First-principles data

a film of amorphous Lu0.7Hf0.3O1.65 on Si was studied in r²SCAN with hybrid band edges (remark: a learned potential made the glass; this method failed its lab check), where its electron barrier equals 1.542 eV and its hole barrier equals 3.132 eV. Ni3P(110) on InGaSb2(100) [zincblende (110)] was studied in r²SCAN+rVV10 with HSE06 band edges (remark: this method failed a lab check: a barrier's change between two metals on one substrate), where its electron barrier equals -0.04 eV and its hole barrier equals 0.15 eV. Within r²SCAN+rVV10 with HSE06 band edges, the 1L-MoSSe (S side down)/Ru(0001) interface (remark: this method failed a lab check: a barrier's change between two contacts, against spectra) is found to have an electron barrier of 0.66 eV and a hole barrier of 1.288 eV. ScB2 on ZnSe(001) was studied in r²SCAN with HSE06 band edges (remark: this method failed its lab check), where its electron barrier equals 0.32 eV and its hole barrier equals 1.97 eV. Within r²SCAN+rVV10 with HSE06 band edges, TaSi2(10-10) on BeTe(110) (remark: this method failed a lab check: a barrier's change between two metals on one substrate) is found to have an electron barrier of 1.34 eV and a hole barrier of 1.05 eV. Pm-3m TmAu(111) on Fm-3m K2S(111) was studied in r²SCAN+rVV10 with HSE06 band edges (remark: this method failed a lab check: a barrier's change between two metals on one substrate; 4f levels left out), where its electron barrier equals 0.02 eV and its hole barrier equals 3.33 eV. As(0001) on InGaO3(0001) was studied in r²SCAN+rVV10 with HSE06 band edges (remark: this method failed a lab check: a barrier's change between two metals on one substrate), where its electron barrier equals -0.29 eV and its hole barrier equals 3.59 eV. monolayer h-BN on W(100) was studied in r²SCAN+rVV10 with HSE06 band edges, where its electron barrier equals 1.893 eV and its hole barrier equals 3.728 eV. Within r²SCAN with HSE06 band edges, HfSi2 on Si(110) (remark: this method failed its lab check) is found to have an electron barrier of 0.49 eV and a hole barrier of 0.63 eV. When HfSi2 on Si is measured, the Schottky barrier for electrons is 0.55 eV (n-type). a film of ScSi on CdZnTe2(110) was studied in r²SCAN with HSE06 band edges (remark: this method failed a lab check: a barrier's change between two contacts on one III–V crystal; this method failed a lab check: a barrier's change between two nitrides or other such compounds on Si or Ge), where its electron barrier equals 0.42 eV and its hole barrier equals 1.06 eV. Within r²SCAN with hybrid band edges, a film of amorphous Ga0.9La0.1O1.5 on 4H-SiC (remark: a learned potential made the glass; this method failed a lab check: barrier for electrons) is found to have an electron barrier of -0.813 eV. Within r²SCAN+rVV10 with HSE06 band edges, WC(10-10) on InGaSb2(001) [zincblende (100)] (remark: this method failed a lab check: a barrier's change between two metals on one substrate) is found to have an electron barrier of 0.20 eV and a hole barrier of -0.09 eV.